Calculated properties

PBEsol+U run on NiO8Cl2, sheet, +0.5% biaxial strain in its plane finished: computed Eg = 3.59 eV
PBE+D3(BJ) run on Bi3SbTe6 (No. 160) finished: computed Eg = 0.16 eV
PBE run on LaSbTe (No. 129), +1.6% biaxial strain in the (110) plane finished: computed Eg = 0.00 eV
r2SCAN run on cubic lead(II) zirconate (No. 221), started as Pmmm finished: computed Eg = 2.76 eV
HSE06@PBE run on rock-salt lead monotelluride finished: computed Eg = 1.14 eV; vs lab value: band gap 0.31 eV (direct)
PBE run on WTiO5 (No. 51) finished: computed Eg = 0.48 eV
GLLB-SC run on HfSnO4 (No. 65) finished: computed Eg = 4.56 eV
HSE06@PBE run on Rb2PtC2 (P-3m1), on the lattice of Cs2PtC2 finished: computed Eg = 1.69 eV
PBE0 run on ordered AlAs0.5Sb0.5 (No. 160), -1% uniaxial strain along [11-20] finished: computed Eg = 1.71 eV
PBEsol run on SnMgO2 (No. 166) (remark: doubtful: the gap is so narrow that the bands may be crossed or inverted) finished: computed Eg = 0.06 eV
RPBE run on VTa2C3 (No. 71), -0.75% biaxial strain in the (100) plane finished: computed Eg = 0.00 eV
HSE03 run on TiSnPb2O6 (No. 14) finished: computed Eg = 2.47 eV
r2SCAN run on ordered Cd0.75Hg0.25Se (No. 156) finished: computed Eg = 0.46 eV
HSEsol run on ScGa2AlN4 (P-42m), +1% biaxial strain in the (001) plane finished: computed Eg = 3.81 eV
HSE06@PBE run on disilver sulfide (Ag2S) (No. 63), -2.4% biaxial strain in the (001) plane finished: computed Eg = 2.20 eV; vs lab value: unstrained Ag2S (P21/c): band gap 1.1 eV (approximate)
HSE06+D3(BJ) run on aluminium nitride (AlN) (No. 194), started as NiAs type finished: computed Eg = 6.24 eV; vs lab value: AlN (wurtzite, P63mc): band gap 6.28 eV (300 K)
HSE06 run on InScYN3 (No. 156) finished: computed Eg = 1.99 eV
GW (G0W0@PBE) run on SiC (Amm2), +3% biaxial strain in the (001) plane finished: computed Eg = 0.92 eV; vs lab value: unstrained SiC (α, P63mc): band gap 3.0 eV (300 K)
GW (G0W0@PBE) run on wurtzite aluminium antimonide finished: computed Eg = 1.47 eV; vs lab value: AlSb (F-43m): band gap 1.63 eV (300 K, bulk)
r2SCAN run on HfWN (P31m), +1.6% biaxial strain in the (11-20) plane finished: computed Eg = 0.00 eV
LDA run on InAlO3 (R3c), -2% biaxial strain in the (0001) plane finished: computed Eg = 2.60 eV
HSE06@PBE run on ordered Hf0.5Zr0.5Se2 (No. 115), at 3 GPa finished: computed Eg = 0.78 eV
LAK run on ordered W0.5Mo0.5Se3 (No. 123) finished: computed Eg = 0.00 eV
HSE06@PBE run on AgAsF4 (Cmmm), on the lattice of AgSbF4 finished: computed Eg = 2.88 eV
MS2 run on TlYBr4 (No. 65), +2.25% uniaxial strain along [001] finished: computed Eg = 3.24 eV
LDA run on titanium monosilicide (TiSi) (No. 65), +2% uniaxial strain along [100], other dimensions held finished: computed Eg = 0.00 eV; vs lab value: unstrained TiSi (Pnma): band gap 0 eV (metallic, no gap)
PBEsol run on HfZrO4 (Pc), -2.4% uniaxial strain along [001] finished: computed Eg = 3.89 eV
LDA run on MgBrI (No. 156) finished: computed Eg = 3.05 eV
LDA run on ordered InSe0.75S0.25 (No. 156) finished: computed Eg = 0.24 eV
HSE06@PBE run on GeHf2O6 (No. 21) finished: computed Eg = 6.10 eV
HSE06@PBE run on Al2Ga3InSb6 (No. 8), -1.6% uniaxial strain along [010] finished: computed Eg = 0.81 eV
PW91 run on Mg3Cd4HgS8 (Pm) finished: computed Eg = 1.40 eV